K2Pd(SO4)2 (space group P-1); r²SCAN shifted to the HSE06 gap; index of refraction at 589 nm for light polarized 22° from the c-axis: 1.54; index of refraction at 27° to the b-axis for a wavelength of 589 nm: 1.68; refractive index at 589 nm in a direction 22° from the a axis: 1.72
SrNiIO6 (space group C2); r²SCAN shifted to the HSE06 gap; index of refraction at 589 nm for light polarized 10° from the c-axis: 1.89; refractive index at 589 nm in a direction 12° from the a axis: 2.18; n_b(589 nm): 2.23
B3N3H3Br3 (space group Pnma); r²SCAN+rVV10 shifted to the HSE06 gap; refractive index at 589 nm for light polarized along a: 1.76; n_b(589 nm): 1.81; refractive index for 589 nm light polarised parallel to the c-axis: 1.66
Rb2TlPbF6 (space group C2); r²SCAN shifted to the HSE06 gap; index of refraction at 589 nm for light polarized 19° from the c-axis: 0.91; n_b(589 nm): 1.40; refractive index at 589 nm in a direction 16° from the a axis: 1.49
InCrCl6 (space group C2); r²SCAN+U+rVV10 shifted to the HSE06 gap; refractive index along c* at a wavelength of 589 nm: 1.90; refractive index at 589 nm in a direction 14° from the a axis: 1.95; index of refraction at 14° to the b-axis for a wavelength of 589 nm: 1.95
Cu2MgCr4S8 (space group R-3m); r²SCAN shifted to the HSE06 gap; refractive index perpendicular to the c axis at 589 nm: 3.54; refractive index for 589 nm light polarised parallel to the c-axis: 3.66
Ba(NH3)2Br2 (space group R-3m); r²SCAN+rVV10 shifted to the HSE06 gap; refractive index perpendicular to the c axis at 589 nm: 1.80; refractive index for 589 nm light polarised parallel to the c-axis: 1.76
Li3Ce2ScSe6 (space group C2/m); r²SCAN shifted to the HSE06 gap; refractive index along c* at a wavelength of 589 nm: 2.27; refractive index at 589 nm for light polarized along a: 2.39; n_b(589 nm): 2.39
C14H8N2O4 (space group Pc); r²SCAN+rVV10 shifted to the HSE06 gap; index of refraction at 589 nm for light polarized 8° from the c-axis: 1.56; n_b(589 nm): 1.98; refractive index at 589 nm nearly parallel to a*: 2.11
NaTe3 (space group P-3c1); r²SCAN+rVV10 shifted to the HSE06 gap; refractive index perpendicular to the c axis at 589 nm: 2.18; refractive index for 589 nm light polarised parallel to the c-axis: 2.63
KAcCoO4 (space group P21/m); r²SCAN+U shifted to the HSE06 gap; index of refraction at 589 nm for light polarized 4° from the c-axis: 1.85; index of refraction at 4° to the b-axis for a wavelength of 589 nm: 1.86; refractive index n at 589 nm for polarisation normal to (100): 1.98
Ba2Pd(AsO4)2 (space group C2/m); r²SCAN shifted to the HSE06 gap; index of refraction at 589 nm for light polarized 4° from the c-axis: 1.72; n_b(589 nm): 1.78; refractive index at 589 nm nearly parallel to a*: 1.81
K3Sr2UTe6 (space group C2/m); r²SCAN+rVV10 shifted to the HSE06 gap; refractive index (589 nm, nearly ⊥ ab plane): 2.39; n_b(589 nm): 2.40; refractive index at 589 nm in a direction 7° from the a axis: 2.67
K3NaPu2O6 (space group C2/c); r²SCAN shifted to the HSE06 gap; refractive index (589 nm, nearly ⊥ ab plane): 1.79; n_b(589 nm): 2.04; refractive index at 589 nm in a direction 3° from the a axis: 2.11
Rb2AmTe3O12 (space group R-3m); r²SCAN shifted to the HSE06 gap; refractive index perpendicular to the c axis at 589 nm: 1.84; refractive index for 589 nm light polarised parallel to the c-axis: 1.94
KEuBeF6 (space group P2_1/m); r²SCAN shifted to the HSE06 gap; refractive index at 589 nm in a direction 56° from the a axis: 1.41; index of refraction at 589 nm for light polarized 33° from the c-axis: 1.42; n_b(589 nm): 1.43
K2PbPuCl8 (space group Pmmm); r²SCAN+rVV10 shifted to the HSE06 gap; refractive index at 589 nm for light polarized along a: 2.14; n_b(589 nm): 2.07; refractive index for 589 nm light polarised parallel to the c-axis: 2.14
Ba2Bi2O2Te3 (space group C2/m); r²SCAN+rVV10 shifted to the HSE06 gap; refractive index for 589 nm light polarised parallel to the c-axis: 2.75; refractive index n at 589 nm for polarisation normal to (100): 5.43; n_b(589 nm): 7.06
Tl2InSbBr6 (space group R3); r²SCAN+rVV10 shifted to the HSE06 gap; refractive index perpendicular to the c axis at 589 nm: 2.74; refractive index for 589 nm light polarised parallel to the c-axis: 2.65
NaAsF4 (space group P2_1/c); r²SCAN+rVV10 shifted to the HSE06 gap; index of refraction at 589 nm for light polarized 43° from the c-axis: 1.47; refractive index at 589 nm in a direction 39° from the a axis: 1.55; n_b(589 nm): 1.55
BaAt2·2H2O (space group C2/c); r²SCAN shifted to the HSE06 gap; refractive index for 589 nm light polarised parallel to the c-axis: 2.05; n_b(589 nm): 2.08; refractive index n at 589 nm for polarisation normal to (100): 2.08
NiTcF6 (space group R-3); r²SCAN+U shifted to the HSE06 gap; refractive index perpendicular to the c axis at 589 nm: 1.66; refractive index for 589 nm light polarised parallel to the c-axis: 1.67
GaAl7O12 (space group R-3); r²SCAN shifted to the HSE06 gap; refractive index perpendicular to the c axis at 589 nm: 1.75; refractive index for 589 nm light polarised parallel to the c-axis: 1.74
CsAmI3 (space group Cmcm); r²SCAN+rVV10 shifted to the HSE06 gap; refractive index at 589 nm for light polarized along a: 2.44; n_b(589 nm): 2.04; refractive index for 589 nm light polarised parallel to the c-axis: 2.10
SrBiAuTe3 (space group P2_1/m); r²SCAN+rVV10 shifted to the HSE06 gap; refractive index at 589 nm in a direction 4° from the a axis: 4.37; n_b(589 nm): 4.89; refractive index (589 nm, nearly ⊥ ab plane): 5.19
MnH2Br4 (space group P-1); r²SCAN+U+rVV10 shifted to the HSE06 gap; index of refraction at 589 nm for light polarized 20° from the c-axis: 1.80; refractive index at 589 nm in a direction 29° from the a axis: 1.83; index of refraction at 39° to the b-axis for a wavelength of 589 nm: 2.09
SrAsS3 (space group P1); r²SCAN+rVV10 shifted to the HSE06 gap; refractive index at 589 nm in a direction 22° from the a axis: 2.28; index of refraction at 41° to the b-axis for a wavelength of 589 nm: 2.46; refractive index (589 nm, nearly ⊥ ab plane): 2.52
AlVTe2O8 (space group P2_1/c); r²SCAN+rVV10 shifted to the HSE06 gap; n_b(589 nm): 2.12; index of refraction at 589 nm for light polarized 46° from the c-axis: 2.14; refractive index at 589 nm in a direction 23° from the a axis: 2.27
C6H16I4N2Pb (space group P2_1/c); r²SCAN+rVV10 shifted to the HSE06 gap; refractive index n at 589 nm for polarisation normal to (100): 2.02; refractive index for 589 nm light polarised parallel to the c-axis: 2.12; n_b(589 nm): 2.14
EuHgBr2 (space group R-3m); r²SCAN+rVV10 shifted to the HSE06 gap; refractive index perpendicular to the c axis at 589 nm: 1.96; refractive index for 589 nm light polarised parallel to the c-axis: 1.88
Ca2NpMoO6 (space group P2_1/c); r²SCAN+U shifted to the HSE06 gap; n_b(589 nm): 3.00; refractive index at 589 nm in a direction 11° from the a axis: 3.12; index of refraction at 589 nm for light polarized 46° from the c-axis: 3.13
PdSe2 (space group P2_1/c); r²SCAN+rVV10 shifted to the HSE06 gap; refractive index at 589 nm in a direction 4° from the a axis: 3.82; refractive index (589 nm, nearly ⊥ ab plane): 5.00; n_b(589 nm): 5.18